## ThRh4B4 (P42/nmc)
DFT (r2SCAN) results
plasma energy ħω_p: 3.72 eV
root-mean-square Fermi velocity: 4.26 ×10⁵ m/s
product of resistivity and mean free path: 16.1 ×10⁻¹⁶ Ω m²
minimum unscreened plasma frequency: 2.72 eV
ħω_p (max): 4.13 eV
ρ × λ (best axis): 13.3 ×10⁻¹⁶ Ω m²

## RhMnSb (No. 216)
DFT (r2SCAN) results
calculated E_gap with SO coupling: 0.00 eV

## TiAg3Zn4 (P4/mmm)
DFT (r2SCAN) results
remark: metallic, and in good metals electrons carry most of the heat
K/μ: 2.67
speed of longitudinal sound waves: 4.40 km s⁻¹
transverse sound velocity: 2.20 km s⁻¹
mean acoustic wave velocity: 2.47 km s⁻¹
θD: 294 K
glass limit of κ_lat: 0.79 W/(m·K)

## Y4SeS5 (Immm)
r2SCAN+rVV10 shifted to the HSE06 gap results
calculated absorption onset relative to the band gap: 1.15 eV
direct absorption onset at α = 10 μm⁻¹: 3.82 eV
α at 589 nm (direct transitions only): 0.44 per μm
limiting efficiency of a 0.5-micrometre-thick solar cell based on the direct absorption spectrum: 11.7 %

## Sn₅La₄Si₂ (No. 10)
DFT (r2SCAN) results
DOS at the Fermi level (SOC included): 0.37 per eV per atom

## C₈H₁₃CdCl₂N₅O₄ (No. 2)
r2SCAN+rVV10 results
calculated Eg^dir: 3.65 eV

## Cs2InVI6 (C2/m)
r2SCAN+U+rVV10 results
dNN(V–I): 2.79 angstrom
dNN(In–I): 3.18 angstrom
dNN(Cs–I): 3.92 angstrom

## NdRhSi3 (I4mm)
DFT (r2SCAN) results
density of electronic states at εF: 0.33 per eV per atom